Calculations on the C_O defect in Te2SO7 [Pmn2_1, No. 31] (4b (0.24, 0.91, 0.87)) with r2SCAN+rVV10 with HSE06 band edges (remark: further charges may be stable) yield a transition level above valence band (0/-1) of 2.99 eV and a transition level below conduction band (0/-1) of 1.96 eV. With r2SCAN with HSE06 band edges, we obtain for the W_Te defect in WBaTeO5F2 [P2_1/c, No. 14] a transition level above valence band (+2/+1) of 3.21 eV, a transition level below conduction band (+2/+1) of 1.32 eV, a transition level above valence band (+1/0) of 3.35 eV, a transition level below conduction band (+1/0) of 1.19 eV, a transition level above valence band (0/-1) of 3.79 eV and a transition level below conduction band (0/-1) of 0.75 eV. Calculations on the O_N defect in ZnMg2N2 [I4/mmm, No. 139] with r2SCAN with HSE06 band edges (remark: further charges may be stable) yield a transition level above valence band (+1/0) of 1.29 eV. With r2SCAN+rVV10 with HSE06 band edges, we obtain for the S_i defect in Cd5TeS4 [I-4m2, No. 119] (remark: further charges may be stable) a transition level above valence band (+2/0) of 0.23 eV and a transition level below conduction band (+2/0) of 1.15 eV. Calculations on interstitial Au in amorphous LaAlO3 (mean over sites) with r²SCAN (remark: the same calculation in HSE06 failed its lab check; a learned potential made the glass) yield a transition level above valence band (+3/+2) of 0.31 eV, a transition level above valence band (+2/+1) of 0.17 eV, a transition level above valence band (+1/0) of 2.59 eV, a transition level above valence band (0/-1) of 1.77 eV, a transition level above valence band (+3/+1) of 0.24 eV and a transition level above valence band (+1/-1) of 2.18 eV. With DD-RSH-CAM, we obtain for interstitial Mn in zinc-blende GeSi [F-43m] (remark: further charges may be stable) a transition level above valence band (+2/+1) of 0.77 eV and a transition level below conduction band (+2/+1) of 0.24 eV. Calculations on the Nb_Zr defect in ZrHf7O16 [P-1, No. 2] with r2SCAN with HSE06 band edges yield a transition level above valence band (+1/0) of 3.82 eV, a transition level below conduction band (+1/0) of 1.76 eV and a transition level below conduction band (0/-1) of 1.12 eV. Calculations on the Mn_Ta defect in Ta3NaO8 [Ibam, No. 72] (8j, frac. coords. 0.24 0.26 0) with r2SCAN with HSE06 band edges yield a transition level above valence band (+2/+1) of 0.56 eV and a transition level below conduction band (+2/+1) of 3.67 eV.